Computed values

SnSi₃(1 0 0) in Pmn2₁, H-capped slab of thickness 4.0 Å by rVV10 -> E_vac − E_CBM 3.1 eV
NbC in F4̄3m by SCAN -> DOS within ~0.2 eV of EF 0.419 states/eV per atom, average Fermi velocity 6.076 10⁵ m/s
InAlPAs in P3m1, neutral In-site vacancy (V_In), cell size N_atoms = 36 by HSE06+D3(BJ) (remark: doubtful) -> net μ_spin per cell 1 μB
SnGeO₄ in P4̄2₁m by PBE0@PBE -> calculated minimum vertical band gap 3.115 eV
PdNi3Si4 in P21/m by PET-OMat-S (machine-learned potential) -> incompressibility 157 GPa
Mo₂Cr₂CN₃ in P3m1 by PBEsol -> DOS within ~0.4 eV of EF 0.517 states/eV per atom
CdHfO₃(112̄0) in R3c, t_film = 8.3 Å by r2SCANh -> ionisation energy 7.0 eV
Ti4Co7Ge6 in Im-3m by r2SCAN -> DOS within ~0.4 eV of EF 0.540 states/eV per atom
GaAl(101̄0) in R3̄m, t_film = 5.0 Å by PBE+D3 (remark: doubtful: it includes the strain energy of another functional's geometry) -> γ_surf 0.8 J/m²
WAl4 in I4/m, (110) surface, 9.3 Å film by PET-OMat-S (machine-learned potential) -> γ_surf 1.6 J/m²
InGaZnO₄ in R3m, neutral O-site vacancy (V_O) (next to 1 Ga and 3 In), 28 atoms per supercell, pure elements as reference by SevenNet-l3i5 (machine-learned potential) -> E_f 4.5 eV
Cu6GaSn in P-6m2 by LDA (remark: doubtful: it includes the strain energy of another functional's geometry) -> formation energy per atom 0.0 eV/atom